At the r2SCAN level, the (110) surface of Zr4TiIn5 (space group P4/mmm) (6.5 Å film) shows a surface energy σ of 1.4 J m⁻².
At the rev-vdW-DF2 level, a (010) slab of Nb5Al (space group Cmmm) (6.8 Å thick layer) (remark: doubtful: it includes the strain energy of another functional's geometry) shows a surface energy σ of 2.7 J m⁻².
At the PBEsol level, a (010) slab of MnFe2Co8Ni (space group Cmm2) (10.5 Å thick layer) shows a surface energy σ of 3.2 J m⁻².
At the HSE06 level, a (001) slab of TiVGe (space group I4/mmm) (6.9 Å thick layer) (remark: doubtful: it includes the strain energy of another functional's geometry) shows a surface energy σ of 1.7 J m⁻².
According to PBEsol, a (101) slab of CsCo2P2 (space group I4/mmm) (14.1 Å thick layer) has a surface energy σ of 1.1 J m⁻².
At the PET-OMat-S (machine-learned potential) level, a (010) slab of PbSnSTe (space group Cm) (6.4 Å thick layer) shows a surface energy σ of 0.3 J m⁻².
At the r2SCAN level, a (110) slab of FeRh2In (space group Fm-3m) (8.7 Å thick layer) shows a surface energy σ of 1.6 J m⁻².
According to LDA, a (010) slab of Ca2CdAs2 (space group Cmc2_1) (16.2 Å thick layer) (remark: doubtful: it includes the strain energy of another functional's geometry) has a surface energy σ of 0.9 J m⁻².
According to PET-OMAD-S (machine-learned potential), a (110) slab of Ti5Se4 (space group I4/m) (6.8 Å thick layer) has a surface energy σ of 0.6 J m⁻².
According to SOGGA, a (100) slab of InGaPSb (space group Pmm2) (18.9 Å thick layer) (remark: doubtful: it includes the strain energy of another functional's geometry) has a surface energy σ of 0.4 J m⁻².
At the SevenNet-0 (machine-learned potential) level, a (110) slab of Heusler MnPd2In (6.7 Å thick layer) shows a surface energy σ of 0.9 J m⁻².
At the rev-vdW-DF2 level, a (11-20) slab of LaRu (space group P6_3/mmc) (7.3 Å thick layer) (remark: doubtful: it includes the strain energy of another functional's geometry) shows a surface energy σ of 1.4 J m⁻².
According to PBEsol, a (110) slab of tetragonal GeP (7.5 Å thick layer) has a surface energy σ of 0.7 J m⁻².
At the r2SCAN level, the (100) surface of Mn4GaAl (space group Cmmm) (5.8 Å film) (remark: doubtful: the reference from which the result counts may be unsound) shows a surface energy σ of 0.9 J m⁻².
At the HSE06 level, the (110) surface of Pb4SSe2Te (space group P4/mmm) (12.3 Å film) shows a surface energy σ of 0.1 J m⁻².
At the r2SCAN+SOC level, a (11-20) slab of AuCuSn2 (space group R-3) (7.3 Å thick layer) (remark: doubtful: it includes the strain energy of another functional's geometry) shows a surface energy σ of 0.8 J m⁻².
At the HSE12s level, a (001) slab of Ti6C2N (space group P4_2/mnm) (9.2 Å thick layer) (remark: doubtful: it includes the strain energy of another functional's geometry) shows a surface energy σ of 3.3 J m⁻².
At the HSEsol level, a (10-10) slab of CuPd6AuSn4 (space group P-3m1) (7.8 Å thick layer) (remark: doubtful: it includes the strain energy of another functional's geometry) shows a surface energy σ of 1.3 J m⁻².
At the LDA level, a (110) slab of MgIrAgIn (space group F-43m) (4.6 Å thick layer) (remark: doubtful: it includes the strain energy of another functional's geometry) shows a surface energy σ of 1.2 J m⁻².
According to PET-OMat-S (machine-learned potential), the (100) surface of BaMgSnAs2 (space group Cmc21) (4.5 Å film) has a surface energy σ of 0.4 J m⁻².
At the PBEsol level, the (11-20) surface of ZrCrAlC (space group P-6m2) (4.6 Å film) shows a surface energy σ of 2.0 J m⁻².
According to PBEsol, a (10-10) slab of Mg2Ir3Sb (space group P-3m1) (11.5 Å thick layer) has a surface energy σ of 1.7 J m⁻².
At the LDA level, a (100) slab of Ca2CdBi2 (space group Cmc2_1) (7.1 Å thick layer) (remark: doubtful: it includes the strain energy of another functional's geometry) shows a surface energy σ of 0.9 J m⁻².
At the PET-OMat-S (machine-learned potential) level, a (010) slab of Pb3SeTe2 (space group C2/c) (13.4 Å thick layer) shows a surface energy σ of 0.2 J m⁻².